Task: estimate the r2SCAN result for tetragonal TaCo5Cu2 [No. 139].
Answer: a-axis lattice constant 3.497 Å, c-axis lattice parameter 15.45 Å, density ρ 10.60 g/cc, avg. NN distance rNN 2.473 Å and average distance from Ta to its 12 nearest neighbors 2.591 Å

Task: estimate the r2SCAN result for As substituting for Si (site 5 of 10) in trigonal SnSi5 [No. 156] (substitution level 1/30).
Answer: a-axis lattice constant 3.972 Å, c-axis lattice parameter 19.64 Å, average of the 4 shortest interatomic distances from the doping site 2.478 Å and relative change in volume per atom 0.357 %

Q: What does r2SCAN give for Zr substituting for Ti in tetragonal TiV [No. 129] (substitution level 1/16)?
A: The a-axis lattice constant is 3.074 Å, the c-axis lattice parameter is 6.527 Å, the average of the 13 shortest interatomic distances from the doping site is 2.959 Å and the relative change in volume per atom is 1.080 %.

Q: What does r2SCAN give for trigonal Mg6IrBi2 [No. 157]?
A: The a-axis lattice constant is 7.957 Å and the c-axis lattice parameter is 3.749 Å.

Q: What does r2SCAN give for rhombohedral LiThNSe [No. 166]?
A: The a-axis lattice constant is 4.075 Å and the c-axis lattice parameter is 31.90 Å.

Task: estimate the r2SCAN+D3(BJ) result for Sc substituting for Hf in 1T-HfTe2 (substitution level 1/9).
Answer: a-axis lattice constant 3.975 Å, c-axis lattice parameter 6.700 Å, average of the 6 shortest interatomic distances from the doping site 2.904 Å and relative change in volume per atom -0.246 %

Task: estimate the r2SCAN result for vanadium substituting for Cr in tetragonal Ti2CrIr2CoGa2 [No. 115] (substitution level 1/4).
Answer: a-axis lattice constant 4.281 Å, c-axis lattice parameter 6.096 Å, average of the 8 shortest interatomic distances from the doping site 2.655 Å and relative change in volume per atom 0.516 %

Task: estimate the r2SCAN result for tetragonal ordered In0.5Al0.5Sb [No. 115].
Answer: a-axis lattice constant 4.501 Å and c-axis lattice parameter 6.362 Å

Task: estimate the r2SCAN result for Ge substituting for Ga in rhombohedral Sc4RuCu2Ga [No. 166] (substitution level 1/4).
Answer: a-axis lattice constant 4.593 Å, c-axis lattice parameter 22.64 Å, average of the 14 shortest interatomic distances from the doping site 3.045 Å and relative change in volume per atom -0.061 %

Q: What does PBEsol give for cubic Ca6MoO8 [No. 225]?
A: The a-axis lattice constant is 9.400 Å.

Task: estimate the HSE06 result for SnSeO5 [C2/c].
Answer: a-axis lattice constant 7.057 Å, lattice constant b 8.802 Å, c-axis lattice parameter 7.192 Å, density ρ 4.540 g/cc, avg. NN distance rNN 1.720 Å and interaxial angle β in the conventional cell 114.6 degrees

Q: What does r2SCAN give for Mg substituting for In (site 8 of 8) in In8PAs3Sb4 [Pmm2] (1 in 16)?
A: The a-axis lattice constant is 4.447 Å, the lattice constant b is 4.416 Å, the c-axis lattice parameter is 25.44 Å, the average of the 4 shortest interatomic distances from the doping site is 2.781 Å and the relative change in volume per atom is -0.502 %.

Q: What does HSE06 give for C substituting for O (4-fold site) in fergusonite YNbO4 [C2/c] (1 in 16)?
A: The a-axis lattice constant is 7.068 Å, the lattice constant b is 10.99 Å, the c-axis lattice parameter is 5.093 Å, the mean dopant–nearest-neighbour distance is 2.052 Å and the relative change in volume per atom is 1.902 %.

Q: What does r2SCAN give for tetragonal Nb3Ir4Zn [No. 123]?
A: The a-axis lattice constant is 2.884 Å and the c-axis lattice parameter is 14.72 Å.

Q: What does HSE06 give for As substituting for N in RuCd2C6N6 [P-31m] (1 in 18)?
A: The a-axis lattice constant is 6.547 Å, the c-axis lattice parameter is 6.564 Å, the mean dopant–nearest-neighbour distance is 1.716 Å and the relative change in volume per atom is 3.687 %.

Task: estimate the r2SCAN result for Zn substituting for Al (site 1 of 3) in monoclinic ordered Sc0.5Al0.5N [No. 10] (substitution level 1/8).
Answer: a-axis lattice constant 5.274 Å, lattice constant b 3.050 Å, c-axis lattice parameter 10.11 Å, average of the 6 shortest interatomic distances from the doping site 2.227 Å and relative change in volume per atom 1.114 %

Task: estimate the r2SCAN result for C substituting for N in cubic Zr4N [No. 221] (substitution level 1/8).
Answer: a-axis lattice constant 4.573 Å, average of the 6 shortest interatomic distances from the doping site 2.307 Å and relative change in volume per atom 0.585 %

Q: What does r2SCAN give for tetragonal Co2NiCuAl4 [No. 99]?
A: The a-axis lattice constant is 2.865 Å and the c-axis lattice parameter is 11.52 Å.

Q: What does r2SCAN give for Ta substituting for Cu in chalcopyrite CuBSe2 (substitution level 1/8)?
A: The a-axis lattice constant is 5.311 Å, the c-axis lattice parameter is 9.776 Å, the average of the 4 shortest interatomic distances from the doping site is 2.448 Å and the relative change in volume per atom is 1.960 %.

Q: What does r2SCAN give for Ni substituting for Ag in rhombohedral KNa2Ag3P2 [No. 166] (substitution level 1/12)?
A: The a-axis lattice constant is 5.639 Å, the c-axis lattice parameter is 19.86 Å, the average of the 2 shortest interatomic distances from the doping site is 2.216 Å and the relative change in volume per atom is -1.617 %.

Q: What does r2SCAN give for In substituting for Mg (14-fold site) in tetragonal Ba4Mg3Ag [No. 123] (substitution level 1/12)?
A: The a-axis lattice constant is 4.243 Å, the c-axis lattice parameter is 17.57 Å, the average of the 14 shortest interatomic distances from the doping site is 3.953 Å and the relative change in volume per atom is -0.712 %.

Task: estimate the r2SCAN result for N substituting for O (next to 2 Ca and 3 In) in orthorhombic CaIn2O4 [No. 63] (substitution level 1/16).
Answer: a-axis lattice constant 3.216 Å, lattice constant b 10.65 Å, c-axis lattice parameter 10.40 Å, average of the 5 shortest interatomic distances from the doping site 2.334 Å and relative change in volume per atom 0.680 %

Q: What does r2SCAN give for AlB3As4 [R3m]?
A: The a-axis lattice constant is 3.525 Å, the c-axis lattice parameter is 35.33 Å, the density ρ is 4.707 g/cc, the avg. NN distance rNN is 2.111 Å and the minimum interatomic distance is 2.072 Å.

Task: estimate the r2SCAN result for Rh substituting for Ge in monoclinic In2Ge2O7 (substitution level 1/8).
Answer: a-axis lattice constant 6.602 Å, lattice constant b 8.859 Å, c-axis lattice parameter 5.003 Å and relative change in volume per atom 0.604 %